Calculated properties

* Al1 K1 Mo2 O8 (10-10) surface [P-3m1], 9.7 Å film: r²SCAN E_vac − E_CBM 5.8 eV